DFT results

MoW3Se4Te4 [Pm, monoclinic], arsenic dopant on a tellurium site (site 3 of 4), 1 in 8 | r2SCAN+rVV10+SOC (remark: doubtful: it includes the strain energy of another functional's geometry) | ΔE_sub: 0.61 eV
GeSiO4 [P-421m], Sn substituting for Ge, 1 in 4 | revTPSS (remark: doubtful: it includes the strain energy of another functional's geometry) | ΔE_sub: 0.46 eV
SiGeC2 [P-4m2, tetragonal], boron dopant on a carbon site (next to 4 Si), 1 in 16 | DFT (LDA) (remark: doubtful: it includes the strain energy of another functional's geometry) | ΔE_sub: 1.87 eV
PbSn3Te4 [Pm-3m, cubic], phosphorus dopant on a tellurium site (next to 6 Sn), 1 in 16 | PET-OMAD-S (machine-learned potential) | ΔE_sub: 1.00 eV
CdKSb [P4/nmm, tetragonal], germanium dopant on an antimony site, 1 in 8 | vdW-DF-cx (remark: doubtful: it includes the strain energy of another functional's geometry) | ΔE_sub: 0.95 eV
MgLu2S4 [I41/amd], Ag substituting for Mg, 1 in 4 | DFT-PBE (remark: doubtful: it includes the strain energy of another functional's geometry) | ΔE_sub: 3.50 eV
In2Ga2AsSb3 [P1], Al substituting for Ga (next to 4 Sb), 1 in 8 | SevenNet-l3i5 (machine-learned potential) | ΔE_sub: -0.06 eV
Os [P63/mmc], Ir substituting for Os, 1 in 36 | DFT-PBE | ΔE_sub: -0.06 eV
Mg3F2Br4 [I4/mmm], I substituting for Br, 1 in 16 | DFT (r2SCAN) (remark: doubtful: it includes the strain energy of another functional's geometry) | ΔE_sub: 0.83 eV
Ta2O5 [Cmmm, orthorhombic], tungsten dopant on a tantalum site, 1 in 8 | vdW-DF2 (remark: doubtful: it includes the strain energy of another functional's geometry) | ΔE_sub: 3.44 eV
ZnCdSSe [Pmm2, orthorhombic], chlorine dopant on a sulfur site, 1 in 8 | DFT-PBEsol (remark: doubtful) | ΔE_sub: 0.82 eV
Ge3Si3N8 [P-6, hexagonal], carbon dopant on a nitrogen site (next to 3 Si), 1 in 16 | SevenNet-0 (machine-learned potential) | ΔE_sub: 3.28 eV
Ni2YSi2 [I4/mmm, tetragonal], aluminum dopant on a nickel site, 1 in 10 | DFT-PBEsol (remark: doubtful: it includes the strain energy of another functional's geometry) | ΔE_sub: 0.69 eV
AgCuAs2Te2 [Pmn21], Se substituting for Te (next to 3 Ag and 1 As), 1 in 8 | AM05 (remark: doubtful: it includes the strain energy of another functional's geometry) | ΔE_sub: -0.33 eV
AlAsN2O [Cc, monoclinic], cadmium dopant on an aluminum site, 1 in 6 | PET-OMat-S (machine-learned potential) | ΔE_sub: 5.47 eV
ZrHf3S7Se [P1, triclinic], vanadium dopant on a hafnium site (site 2 of 3), 1 in 6 | DFT-PBEsol (remark: doubtful: it includes the strain energy of another functional's geometry) | ΔE_sub: 2.77 eV
cubic CdTe, bismuth dopant on a tellurium site, 1 in 16 | PBE+D3 | ΔE_sub: 2.04 eV
2H-SiC [P63mc, hexagonal], boron dopant on a carbon site, 1 in 18 | PET-OMat-S (machine-learned potential) | ΔE_sub: 1.90 eV
GeC3O8 [C2], Ga substituting for C (site 2 of 2), 1 in 6 | MACE-MPA-0 (machine-learned potential) | ΔE_sub: -2.81 eV
Ta2N [P-3m1, trigonal], selenium dopant on a nitrogen site, 1 in 9 | DFT-PBE (remark: doubtful: it includes the strain energy of another functional's geometry) | ΔE_sub: 5.74 eV
Hg2Cd5SeTe6 [Imm2, orthorhombic], bismuth dopant on a tellurium site (site 1 of 3), 1 in 12 | MACE-MPA-0 (machine-learned potential) | ΔE_sub: 1.26 eV
α-GeTe [R3m, rhombohedral], indium dopant on a germanium site, under -1.5% of biaxial strain in the (0001) plane, 1 in 16 | DFT-PBE (remark: doubtful: it relaxed to a cell whose proportions differ from the given one's by over 8%) | ΔE_sub: -0.33 eV
OsO2 [P42/mnm, tetragonal], tantalum dopant on an osmium site, 1 in 8 | PET-MAD-S 1.6 (machine-learned potential) | ΔE_sub: -5.13 eV
Mo2SSe2Te [P3m1, trigonal], phosphorus dopant on a tellurium site (site 2 of 2), 1 in 6 | DFT (LDA) (remark: doubtful: it includes the strain energy of another functional's geometry) | ΔE_sub: -0.08 eV
paraelectric SbSI, germanium dopant on an antimony site, 1 in 8 | DFT (LDA) (remark: doubtful: it includes the strain energy of another functional's geometry) | ΔE_sub: 0.85 eV
AlGa3N4 [P3m1, trigonal], phosphorus dopant on a nitrogen site (site 1 of 4), 1 in 16 | PBE+D3(BJ) (remark: doubtful: it includes the strain energy of another functional's geometry) | ΔE_sub: 2.80 eV
NbSi2 [P3112, trigonal], vanadium dopant on a niobium site, 1 in 9 | DFT (r2SCAN) (remark: doubtful: it includes the strain energy of another functional's geometry) | ΔE_sub: 0.48 eV
TiZrHfN3 [P3m1, trigonal], carbon dopant on a nitrogen site (next to 3 Hf and 3 Zr), 1 in 12 | PW91 (remark: doubtful: it includes the strain energy of another functional's geometry) | ΔE_sub: 1.81 eV
TiZnO2Cl2, bromine dopant on a chlorine site (next to 2 Ti) in a sheet, 1 in 8 | DFT-PBE | ΔE_sub: 0.35 eV
Ga2AlP2As [P3m1], Ge substituting for Al, 1 in 4 | DFT (r2SCAN) | ΔE_sub: 2.17 eV
Hg4CdTe5 [F222, orthorhombic], silver dopant on a mercury site (site 1 of 2), 1 in 12 | DFT (r2SCAN) | ΔE_sub: 0.57 eV
VMoS4 [P-6m2, hexagonal], chlorine dopant on a sulfur site (next to 3 Mo), 1 in 16 | r2SCAN+D3(BJ) (remark: doubtful: it includes the strain energy of another functional's geometry) | ΔE_sub: 0.78 eV